At the a collision-limit estimate on ωB97M-V//PBE0-D3(BJ) level, the gas-phase reaction [MgH2]2 → 2 MgH2 (remark: not checked against measurements) shows a log10 of an upper bound on the high-pressure rate constant in s⁻¹ (200 °C) of 2.2, a log10 of an upper bound on the high-pressure rate constant in s⁻¹ (300 °C) of 4.6 and a log10 of an upper bound on the high-pressure rate constant in s⁻¹ (400 °C) of 6.2. At the HSE06 level, W on Hf's site in monoclinic HfO2 in P21/c (in its lowest form at each charge) (remark: the supercell may bias an open shell's anisotropy; not checked against measurements) shows a transition level above the valence band top at a hydrostatic volume change of -1.5% (+2/+1) of 2.816 eV, a transition level above the valence band top at a hydrostatic volume change of +1.5% (+2/+1) of 2.813 eV, a transition level above the valence band top at -2% biaxial strain in the (001) plane (+2/+1) of 2.928 eV, a transition level above the valence band top at +2% biaxial strain in the (001) plane (+2/+1) of 2.774 eV, a transition level above the valence band top at -1% strain under uniaxial stress along [100] (+2/+1) of 2.838 eV and a transition level above the valence band top at +1% strain under uniaxial stress along [100] (+2/+1) of 2.765 eV.